Calculations on Sc2LaO4 in Cmcm, orthorhombic with r2SCAN (remark: metallic, and in good metals electrons carry most of the heat) yield an electronic thermal conductivity by Wiedemann Franz at 300 K of 13 W/(m K), a bulk over shear modulus of 1.94, a longitudinal sound speed of 7.27 km/s, a transverse sound speed of 4.01 km/s, a mean sound speed of 4.47 km/s, a Debye temperature of 570 K and a minimum lattice thermal conductivity of 1.6 W/(m K).

With r2SCAN, we obtain for BiHf4AsP2 in P-6m2, hexagonal (remark: metallic, and in good metals electrons carry most of the heat) an electronic thermal conductivity by Wiedemann Franz at 300 K of 21 W/(m K), a bulk over shear modulus of 1.70, a longitudinal sound speed of 4.62 km/s, a transverse sound speed of 2.65 km/s, a mean sound speed of 2.95 km/s, a Debye temperature of 324 K and a minimum lattice thermal conductivity of 0.75 W/(m K).

With r2SCAN, we obtain for Rh2YCa in P4/mmm, tetragonal (remark: metallic, and in good metals electrons carry most of the heat) an electronic thermal conductivity by Wiedemann Franz at 300 K of 190 W/(m K), a bulk over shear modulus of 2.44, a longitudinal sound speed of 4.44 km/s, a transverse sound speed of 2.29 km/s, a mean sound speed of 2.56 km/s, a Debye temperature of 282 K and a minimum lattice thermal conductivity of 0.68 W/(m K).

With r2SCAN, we obtain for Ta2HfC3 in Immm, orthorhombic (remark: metallic, and in good metals electrons carry most of the heat) an electronic thermal conductivity by Wiedemann Franz at 300 K of 40 W/(m K), a bulk over shear modulus of 1.38, a longitudinal sound speed of 6.62 km/s, a transverse sound speed of 4.02 km/s, a mean sound speed of 4.44 km/s, a Debye temperature of 586 K and a minimum lattice thermal conductivity of 1.6 W/(m K).

With r2SCAN, we obtain for Ag2PdMg3 in P4/mmm, tetragonal (remark: metallic, and in good metals electrons carry most of the heat) an electronic thermal conductivity by Wiedemann Franz at 300 K of 170 W/(m K), a bulk over shear modulus of 2.34, a longitudinal sound speed of 4.42 km/s, a transverse sound speed of 2.31 km/s, a mean sound speed of 2.58 km/s, a Debye temperature of 298 K and a minimum lattice thermal conductivity of 0.75 W/(m K).

Calculations on IrV2Ti in P4_2/mmc, tetragonal with r2SCAN (remark: metallic, and in good metals electrons carry most of the heat) yield an electronic thermal conductivity by Wiedemann Franz at 300 K of 25 W/(m K), a bulk over shear modulus of 2.17, a longitudinal sound speed of 5.98 km/s, a transverse sound speed of 3.19 km/s, a mean sound speed of 3.57 km/s, a Debye temperature of 439 K and a minimum lattice thermal conductivity of 1.2 W/(m K).

With r2SCAN, we obtain for LiCu2Si in Fm-3m (remark: metallic, and in good metals electrons carry most of the heat) an electronic thermal conductivity by Wiedemann Franz at 300 K of 140 W/(m K), a bulk over shear modulus of 1.85, a longitudinal sound speed of 5.88 km/s, a transverse sound speed of 3.30 km/s, a mean sound speed of 3.67 km/s, a Debye temperature of 483 K and a minimum lattice thermal conductivity of 1.4 W/(m K).

With r2SCAN, we obtain for PdP3 (palladium triphosphide) in Im-3, cubic (remark: metallic, and in good metals electrons carry most of the heat) an electronic thermal conductivity by Wiedemann Franz at 300 K of 7.9 W/(m K), a bulk over shear modulus of 1.97, a longitudinal sound speed of 6.32 km/s, a transverse sound speed of 3.47 km/s, a mean sound speed of 3.87 km/s, a Debye temperature of 447 K and a minimum lattice thermal conductivity of 1.1 W/(m K).

With r2SCAN, we obtain for Ga2Sc6N in Fm-3m, cubic (remark: metallic, and in good metals electrons carry most of the heat) an electronic thermal conductivity by Wiedemann Franz at 300 K of 9.8 W/(m K), a bulk over shear modulus of 1.80, a longitudinal sound speed of 5.98 km/s, a transverse sound speed of 3.38 km/s, a mean sound speed of 3.76 km/s, a Debye temperature of 421 K and a minimum lattice thermal conductivity of 1.0 W/(m K).

Calculations on Ga3RuHo in Pm-3m, cubic with r2SCAN (remark: metallic, and in good metals electrons carry most of the heat) yield an electronic thermal conductivity by Wiedemann Franz at 300 K of 21 W/(m K), a bulk over shear modulus of 1.87, a longitudinal sound speed of 4.81 km/s, a transverse sound speed of 2.69 km/s, a mean sound speed of 2.99 km/s, a Debye temperature of 345 K and a minimum lattice thermal conductivity of 0.85 W/(m K).

Calculations on Ti4SnPN2 in P-6m2 with r2SCAN (remark: metallic, and in good metals electrons carry most of the heat) yield an electronic thermal conductivity by Wiedemann Franz at 300 K of 23 W/(m K), a bulk over shear modulus of 1.74, a longitudinal sound speed of 7.30 km/s, a transverse sound speed of 4.16 km/s, a mean sound speed of 4.63 km/s, a Debye temperature of 582 K and a minimum lattice thermal conductivity of 1.6 W/(m K).

With r2SCAN, we obtain for In2Ca4N in I4_1/amd, tetragonal (remark: metallic, and in good metals electrons carry most of the heat) an electronic thermal conductivity by Wiedemann Franz at 300 K of 18 W/(m K), a bulk over shear modulus of 1.31, a longitudinal sound speed of 5.00 km/s, a transverse sound speed of 3.07 km/s, a mean sound speed of 3.39 km/s, a Debye temperature of 346 K and a minimum lattice thermal conductivity of 0.73 W/(m K).